lanthanum pyrosilicate (C2/m, No. 12); MACE-MPA-0 (machine-learned potential); isotropic shear modulus μ (Hill approximation) 28.58 GPa; VRH-averaged elastic modulus E 79.02 GPa; Poisson's ratio ν_H in the Hill approximation 0.383; longitudinal wave velocity of the polycrystalline aggregate 5.782 km/s; speed of sound (shear waves, polycrystal) 2.520 km/s; θ_D from the mean sound velocity 343.9 K
Nb1 Ta1 Te8 V1 W1 (Cm, No. 8), biaxially strained by +3% in the (100) plane; rVV10; average DOS within approximately ±0.4 eV of the Fermi level 0.613 states/eV per atom; spin polarization near the Fermi level -9.29 %; maximum local spin moment 1.327 μ_B; E_strained − E_unstrained 16.54 meV/atom; avg. in-plane stress (+ = tension) 3.098 GPa
HfZrTi2Pd2 (P4mm); r2SCAN meta-GGA; crystal density 8.972 g/cc; mean nearest-neighbor separation 2.805 Å
C3 Cr2 Ta4 (P3m1, No. 156); HSE06 hybrid DFT (remark: without LO-TO splitting); highest phonon wavenumber at q = 0 (without LO–TO splitting) 712 cm-1